Task: estimate the r2SCAN+U result for Na3FeO4 (P2/c).
Answer: heat of formation -1.54 eV per atom